Computed values

Calculations on the (112̄0) surface plane of Zr₂CS MAX phase (P6₃/mmc, hexagonal) (6.8 Å film) with PBEsol yield a work function Φ of 3.37 eV.
With PBEsol, we obtain for the (0001) surface plane of W₃Mo (R3̄m, rhombohedral) (3.7 Å film) a work function Φ of 4.12 eV.
Calculations on the (112̄0) surface plane of WMo₂CrN₄ (P3̄m1, trigonal) (4.2 Å film) with PBE (remark: doubtful) yield a work function Φ of 4.11 eV.
Calculations on the (0 1 0) surface plane of TiAlAs (Fdd2, orthorhombic) (4.4 Å film) with revPBE yield a work function Φ of 3.84 eV.
Calculations on the (1 0 0) surface plane of marcasite-type FeSe₂ (4.7 Å film) with LDA (remark: doubtful) yield a work function Φ of 5.22 eV.
Calculations on the (101̄0) surface plane of TaNb₅N₆ (P6̄2m, hexagonal) (13.3 Å film) with r2SCAN yield a work function Φ of 4.12 eV.
With PBEsol, we obtain for the (0 1 0) surface plane of NbW₃Ti₂C₆ (C2/m, monoclinic) (13.8 Å film) a work function Φ of 4.39 eV.
Calculations on the (010) surface of Ti2SiGe (Cmmm) (4.3 Å film) with PBEsol yield a work function Φ of 3.71 eV.
With LDA, we obtain for a (001)-oriented film of TiRuSi (about 7 Å thick (on the ordered crystal's own axes), with Pt for the outermost Si) a work function Φ of 4.63 eV.
With PBE, we obtain for the (100) surface of Ti2GeSi3 (C2) (8.5 Å film) a work function Φ of 4.21 eV.
Calculations on the (0 0 1) surface plane of ReSTe (F4̄3m, cubic) (10.2 Å film) with PBE yield a work function Φ of 4.63 eV.
With PBE, we obtain for a (100) film of VO2 (about 9 Å thick, with Se for the outermost O) a work function Φ of 5.22 eV.
Calculations on the (1 0 0) surface plane of PtCu₂ (P2₁/m, monoclinic) (8.9 Å film) with LDA yield a work function Φ of 5.62 eV.
With LDA, we obtain for a sheet of NbMoSe4 (Pmma) (4 layers) (remark: doubtful: the cell may not be fully relaxed) a work function Φ of 5.94 eV.
Calculations on the (110) surface of W6Mo (C2/m) (13.0 Å film) with PBE yield a work function Φ of 4.54 eV.
Calculations on a (001)-oriented film of LiAg (about 9 Å thick) with PBEsol yield a work function Φ of 3.38 eV.
With r2SCAN, we obtain for a (311) film of Rh (about 11 Å thick, with Ru for the outermost Rh) a work function Φ of 4.69 eV.
With rev-vdW-DF2, we obtain for a two-dimensional structure of BSb (Fmm2, orthorhombic) (2 layers) (remark: doubtful: the cell's symmetry or starting geometry may have kept it from a lower structure) a work function Φ of 4.47 eV.
Calculations on the (1 0 0) surface plane of CoPt₂Ni₃ (C2/m, monoclinic) (12.8 Å film) with PBE yield a work function Φ of 5.16 eV.
With LDA, we obtain for the (0 0 1) surface plane of AgCuF₄ (P2₁/c, monoclinic) (8.6 Å film) a work function Φ of 7.47 eV.
Calculations on the (0 1 0) surface plane of PdAuSn₈ (C222, orthorhombic) (5.9 Å film) with PBE yield a work function Φ of 4.12 eV.
Calculations on the (0 1 0) surface plane of Pt₂GeSi (Pmc2₁, orthorhombic) (18.0 Å film) with PBE yield a work function Φ of 4.51 eV.
Calculations on the (0 0 1) surface plane of ZrSi2-type HfSi₂ (7.3 Å film) with PBE yield a work function Φ of 4.08 eV. As measured, HfSi2 (Cmcm) has a work function of 4.51 eV (298 K).
Calculations on a (112̄0)-oriented film of HfSn (about 8 Å thick) with LDA yield a work function Φ of 3.92 eV.
With PBE, we obtain for the (0 0 1) surface plane of CoCu₃ (Cmcm, orthorhombic) (5.3 Å film) a work function Φ of 4.50 eV.
With RPBE, we obtain for the (100) surface of MnP-type NiSi (Pnma) (7.7 Å film) a work function Φ of 4.61 eV. In experiments on NiSi (Pnma), the work function is 4.82 eV.
With PBEsol, we obtain for Cd incorporated on the Sb sublattice (Cd(Sb)) (site 1 of 3) in a sheet of BiSb₃Se₆ (1 in 6) (remark: doubtful) a work function Φ of 5.53 eV.
Calculations on the (112̄0) surface plane of WC-type MoP (9.6 Å film) with PBEsol yield a work function Φ of 4.61 eV.
Calculations on the (110) surface of MnCo2Au (Pmm2) (4.3 Å film) with PBE yield a work function Φ of 4.64 eV.
With PBE+rVV10L, we obtain for a two-dimensional structure of NbSSe (P6₃mc, hexagonal) (3 layers) (remark: doubtful) a work function Φ of 5.67 eV.
With PBEsol, we obtain for the (0 0 1) surface plane of Hf₃CN₂ (Immm, orthorhombic) (4.8 Å film) a work function Φ of 2.99 eV.
Calculations on the (110) surface of rock-salt InN (Fm-3m) (11.5 Å film) with r2SCAN yield a work function Φ of 4.54 eV.